Calculated properties

With r²SCAN+rVV10, we obtain for a surface Hf atom (bonded to 6 O and H; 1.6 Å below the adsorbate-free surface's top heavy atom) beside the adsorbed product of the step O-Hf(NMe2)3* → O-HfH(NMe2)2* + MeN=CH2 (earlier: Hf(NMe2)4 binds at O-H and loses NMe2 as HNMe2) on surface-hydroxylated m-HfO2(-111) (2.3 OH_t and 2.3 OH_br per nm²) (surface coverage 0.76 nm⁻²) (remark: the product may have lower forms) a shortest Hf–O bond length of 2.02 Å, a longest Hf-O bond distance of 2.20 Å and a Hf–H bond length of 2.05 Å.